1. Mg3O6Te (space group R-3), (11-20) face: r²SCAN semilocal IP 6.15 eV, CBM depth below vacuum (semi-local functional) 2.15 eV